Calculations on Cd2Ru2O7 [Fd-3m] with HSE06 hybrid DFT yield a theoretical bandgap of 1.53 eV.

Calculations on AcSbS<sub>3</sub> [Pna2<sub>1</sub>] with r2SCAN+rVV10 yield a magnetization M of 0.00 μB per atom.

With r2SCAN with independent particles and HSE06's gap, where absorption reaches 1 per μm, we obtain for Ba<sub>3</sub>P<sub>2</sub>F<sub>4</sub> [C222] (gap: HSE06, wavelength: 589, thickness: 500) an optical absorption edge taken at α = 1 μm⁻¹ of 1.30 eV.

With r2SCAN+U, we obtain for PtAu<sub>2</sub>CrO<sub>6</sub> [P2/m] an atomic volume of 11.7 Å³/atom.

With r2SCAN+rVV10, we obtain for SrMn<sub>2</sub>P<sub>2</sub> [I4/mmm] an atomic volume of 19.5 Å³/atom.

With r2SCAN meta-GGA, we obtain for CuGaO [P-3] a crystal density of 7.28 g/cc, a cohesion energy of 4.27 eV/atom and a total DOS at the Fermi energy of 0.184 per eV per atom.

With r2SCAN meta-GGA, we obtain for NbMn<sub>4</sub>P<sub>5</sub> [Pmn2<sub>1</sub>] (non-spin-polarized) a ΔH<sub>f</sub> of -0.48 eV/atom.

Calculations on Co<sub>2</sub>IrSn [P-3] with r2SCAN meta-GGA yield an atomic volume of 15.3 Å³/atom.